Within one-shot HSE06 on r2SCAN+rVV10 orbitals and geometries, a vacuum-separated Hf0.5Zr0.5O2 (101) slab containing 6 cation planes and constructed from the tetragonal structure (space group P42/nmc) (indexed on a 3.6 × 3.6 × 5.2 Å cell, Hf and Zr in alternate planes, bare, doped with 1 N for O and 1 F for O per 45 Å² cell, dopants in the second cation layer) (remark: not checked against measurements; the doped film is only metastable; the k-mesh can miss a band edge) is found to have an ionization potential (IP) at the face nearest the dopants of 7.06 eV, an energy from the valence band maximum to the vacuum level at the far face of 7.90 eV, a surface electron affinity on the side of the slab closer to the dopants of 1.95 eV, an electron affinity of the far surface of 2.79 eV and a calculated E_gap (counting any surface states) of 5.11 eV.
RuCl2(CO)3 adsorbed on the Ru(0001) surface precovered with 23.9 × 10^14 B atoms/cm² (1.59 nm² cell) was studied in r2SCAN+rVV10//rev-vdW-DF2 (remark: the same calculation in rev-vdW-DF2 missed its lab check on clean surfaces; an adsorbed state may be short-lived; it may split as it lands; the search may have missed a lower arrangement of the layer; the clean surface's cell may differ in width), where its shift in adsorption energy vs. the clean surface (positive if weaker) equals 2.44 eV.
Within r2SCAN+rVV10 + harmonic transition-state theory on rescaled r2SCAN geometries and vibrations, N migration by the interstitial mechanism in MoP (space group P-6m2) (in the fastest direction, within the (001) plane) (remark: not checked against measurements; most of the impurity would be trapped at vacancies, so a measured diffusivity would be lower) is found to have a log10 of the diffusion coefficient in m²/s at 100 °C of -36.2, a log10 of the diffusion coefficient in m²/s at 400 °C of -22.8, a log10 of the diffusion coefficient in m²/s at 800 °C of -16.5, an Arrhenius activation energy E_a of diffusion at 400 °C of 2.24 eV and a log10 D_0 (D_0 in m²/s, T = 400 °C) of -6.0.
A Zn atom (bonded to 4 O; 3.26 Å from the defect) at an O vacancy with one H 4.2 Å away (charge +1; as H on metal; the missing O was bonded to 3 In and 1 Zn; the metals nearest to the vacant site are In at 2.0 Å, In at 2.3 Å, In at 2.5 Å, Zn at 2.6 Å and Zn at 2.6 Å) in indium zinc oxide (amorphous, 1 In per 1 Zn) was studied in HSE06 on r2SCAN geometries (remark: such values missed their lab check; a learned potential made the glass), where its zinc-67 quadrupolar coupling C_Q equals -20.6 MHz.
Within HSE06, a complex of antisite C on the Si sublattice and a Ti substitutional on Si in 4H-silicon carbide (in its lowest form at each charge) (remark: not checked against measurements) is found to have a hydrostatic strain-induced shift in formation energy for charge state q = 0 at ΔV/V = -1.5% of -114 meV, a hydrostatic strain-induced shift in formation energy for charge state q = 0 at ΔV/V = +1.5% of 109 meV, a formation enthalpy change of the defect in charge state 0 with -2% equibiaxial strain in the (001) plane of -208 meV, a formation enthalpy change of the defect in charge state 0 with +2% equibiaxial strain in the (001) plane of 133 meV, an E_form(ε = -1%) − E_form(ε = 0), uniaxial σ ∥ [100], q = 0, lowest-energy orientation of -56 meV and an E_form(ε = +1%) − E_form(ε = 0), uniaxial σ ∥ [100], q = 0, lowest-energy orientation of -2 meV.
Within r2SCAN with semicore states, an O atom (bonded to 2 In and 2 Ga at 1.88 to 2.26 Å) in indium gallium oxide (amorphous, 1 In per 1 Ga) (defect-free, quenched sample 8) (remark: such values missed their lab check; a learned potential made the glass) is found to have a C_Q(¹⁷O) of 2.26 MHz.
Within r2SCAN with HSE06 band edges, a Ba substitutional on Al in luzonite-type Ga3AlAs4 (an ordered alloy) (remark: such peaks were too low in GaN; this method missed its lab check on levels) is found to have a PL band maximum ħω_max for radiative capture of a CBM electron in charge state 0 of 0.58 eV.
The band of the O-H stretch of hydrogen-bonded OH bonded to Si (one mode per cell) at the reacting site after the step O-H* + (O)2Hf(NEtMe)2* → (O)3Hf(NEtMe)* + HNEtMe (earlier: Hf(NEtMe)4 binds at O-H and loses NEtMe as HNEtMe, then the grafted group loses NEtMe as HNEtMe to another O-H) on a-SiO2 (4.1 OH/nm²) (1.5 nm² cell) was studied in PBEsol (remark: one small patch, and a learned potential made the glass; the product may have lower forms), where its mean length of the bonds involved in the stretch equals 0.989 Å.
Within LDA on r2SCAN+rVV10 geometries, a freestanding (0001)-oriented film of wurtzite AlN (P63mc, 7 cation layers thick) (2×2 cell, with 3 × (OH⁻ added on the positive face and H⁺ added on the negative face), doped with 1 Sc for Al per 33 Å² cell, dopants in the outermost cation layer at the polarization's positive face) (remark: the same calculation in r2SCAN+rVV10 missed its lab check; includes a lasting rearrangement of the host) is found to have an E_seg (vs. film center, < 0 favorable) of -1.630 eV per Sc.
a superlattice of alternating (001) layers of anatase TiO2 and GeO2 (5 and 1 cation planes in turn, stress-free, space group I-4m2) was studied in DD-PBE0 on r2SCAN+rVV10 geometries (remark: not checked against measurements), where its calculated E_gap equals 3.46 eV.
Within DD-PBE0 on HSE06 geometries, a substitutional W dopant in α-germanium (at the measured lattice, charge -1, spin 1/2, about D2d symmetry, nucleus: Ge with 1 W at 2.45 Å and 3 Ge at 2.45 to 2.46 Å, 2.45 Å from the atom with the most spin, mean of 4 alike) (remark: the isotropic part lacks core polarization) is found to have an isotropic ⁷³Ge hyperfine constant of 15.1 MHz and a ⁷³Ge axial hyperfine parameter b (defined by A∥ = a + 2b) of 0.30 MHz.
Within optB88-vdW//rev-vdW-DF2, SiH3N(CH3)2* → SiH2N(CH3)2* + H* on Cl-precovered Ni/Si-terminated NiSi(111) (6.9 Cl/nm²) (1.16 nm² cell) (remark: the same calculation in rev-vdW-DF2 missed its lab check on clean surfaces' barriers; the surface itself rearranges; the layer rearranges into a higher form than its reference, and a lower one may exist) is found to have a forward barrier E_a,fwd, referenced to the adsorbed reactant of 1.23 eV and an E_TS relative to the gas-phase reactant of 0.42 eV.